Calculated properties

* SnGeSe4 (C2/m), freestanding sheet, 3 layers: PBE+D3(BJ) electron affinity (EA) 5.6 eV
* ZrTi2N3 (I4/mmm), (110) surface, 8.8 Å film: RPBE work function φ 2.3 eV
* Ge3N4 (I-43d), Sb-for-Ge substitution, 1 in 12: SevenNet-0 (machine-learned potential) substitution energy 1.9 eV
* hexagonal close-packed Zr(10-11) surface, 12.1 Å film: GGA-PBE (remark: doubtful: it includes the strain energy of another functional's geometry) surface energy per unit area 1.6 J/m2 [lab value: Zr (α (hcp), P63/mmc): mean surface energy = 1.9 J/m²]
* Al3Ni (Cmmm), Si-for-Al substitution (next to 10 Al and 2 Ni), 1 in 24: MACE-MPA-0 (machine-learned potential) substitution energy 0.2 eV
* NiCo2Fe3 (Cmmm): MACE-MPA-0 (machine-learned potential) (remark: doubtful: it relaxed to a cell whose proportions differ from the given one's by over 8%) lowest zone-centre optic mode frequency (negative when imaginary) 90.82 cm⁻¹
* MoTi3N2(100) surface (Imm2), 4.1 Å film: r2SCAN meta-GGA average nearest-neighbour interatomic distance 2.038 Å, extent of the slab's atomic coordinates along the surface normal 2.718 Å, smallest interatomic separation 2.008 Å
* marcasite-type NiSb2(010) surface, 6.3 Å film: r2SCAN meta-GGA average nearest-neighbour interatomic distance 2.496 Å, extent of the slab's atomic coordinates along the surface normal 4.706 Å, smallest interatomic separation 2.491 Å
* MoW(110) surface (P4/mmm), 6.7 Å film: WC electronic density of states near the Fermi level (within about 0.2 eV) 1.027 states/eV per atom
* CoNiSi2 (P21), (001) surface, 8.8 Å film: revPBE work function φ 4.5 eV
* Sn2CdAu, (10-10)-oriented slab, about 12 Å thick (on the ordered crystal's own axes): GGA-PBE electronic density of states near the Fermi level (within about 0.2 eV) 0.381 states/eV per atom
* Cu3InO2(100) surface (P2), 9.1 Å film: GGA-PBEsol surface energy per unit area 0.5 J/m2
* Ge7Si3 (Cm), Sb substituting for Si (next to 3 Ge and 1 Si), 1 in 9: GGA-PBE (remark: doubtful: it includes the strain energy of another functional's geometry) substitution energy 0.9 eV
* AlScY2N4 (R3m): GGA-PBE lowest zone-centre optic mode frequency (negative when imaginary) 111.3 cm⁻¹
* CuSnO2 (P4mm), freestanding sheet, 4 layers: r2SCAN+D3(BJ) (remark: doubtful) electronic density of states near the Fermi level (within about 0.2 eV) 0.263 states/eV per atom
* MoWN2 (P3m1), Sb-for-Mo substitution, 25% Sb: r2SCAN meta-GGA (remark: doubtful: the average over energy may be far from the value at the Fermi level itself, and can even change the other way) electronic density of states near the Fermi level (within about 0.4 eV) 0.528 states/eV per atom
* ZnPbS2(010) surface (Cm), 7.5 Å film: GGA-PBEsol (remark: doubtful: the cells may differ in a second way, such as a distortion that only some of them made, so their differences needn't come from the stated change) average nearest-neighbour interatomic distance 2.408 Å, extent of the slab's atomic coordinates along the surface normal 7.185 Å, smallest interatomic separation 2.229 Å
* HfK4CS6(010) surface (Imm2), 11.3 Å film: rSCAN (remark: doubtful: it includes the strain energy of another functional's geometry) surface energy per unit area 0.2 J/m2
* HfSn2, (0001) film, about 13 Å thick: GGA-PBE electronic density of states near the Fermi level (within about 0.2 eV) 0.617 states/eV per atom
* Fe4HfY (F-43m), neutral Hf vacancy defect, 24-atom cell: GGA-PBEsol electronic density of states near the Fermi level (within about 0.4 eV) 1.019 states/eV per atom, spin polarization P close to the Fermi level -17.15 %, highest spin magnetic moment among all atomic sites 1.794 Bohr magnetons
* orthorhombic MnP (Pnma): r2SCAN meta-GGA net spin moment 0.8 μ_B/atom [lab value: saturation moment per atom = 0.645 μB (MnP type, in a saturating field, ferromagnetic state; metamagnetic below 50 K)]
* Ga5P2AsSb2 (Cm), neutral antisite Ga on the Sb sublattice (site 2 of 2), 30-atom cell, from the pure elements: MACE-MPA-0 (machine-learned potential) formation energy 0.7 eV
* pyrite-type OsS2(001) surface (Pa-3), 11.3 Å film: GGA-PBE surface energy per unit area 1.3 J/m2
* TiSi4C5 (R3m), neutral C vacancy (site 4 of 5), 40-atom cell: GGA-PBEsol (remark: doubtful: the moment doesn't fit the electron count, so bands are partly filled on this k-mesh) net spin magnetic moment per cell 1.127 Bohr magnetons, highest spin magnetic moment among all atomic sites 0.223 Bohr magnetons
* InAl5N6 (P31m), Zn substituting for Al (site 1 of 2), 1 in 15: MACE-MPA-0 (machine-learned potential) substitution energy 3.2 eV
* ScVC2 (R-3m), (11-20) surface, 9.2 Å film: GGA-PBE average nearest-neighbour interatomic distance 2.017 Å, extent of the slab's atomic coordinates along the surface normal 7.854 Å, smallest interatomic separation 1.897 Å
* Ru2WZr3Si3 (Amm2): GGA-PBE electronic density of states near the Fermi level (within about 0.4 eV) 0.389 states/eV per atom
* YNiAl (P31m), Li substituting for Ni (9-fold site), 1 in 9: r2SCAN meta-GGA electronic density of states near the Fermi level (within about 0.4 eV) 0.695 states/eV per atom
* GaCr3 (Pm-3n): PW91 electronic density of states near the Fermi level (within about 0.4 eV) 0.652 states/eV per atom
* SrBaCl4 (P4/mmm): PBEsol+D3 formation energy from the elements -2.8 eV/atom
* Cu3NbSe3S (R3m): GGA-PBE average electron effective mass 1.14 m0
* AlNb2C MAX phase(10-10) surface (P63/mmc), 8.1 Å film: r2SCAN meta-GGA work function φ 4.2 eV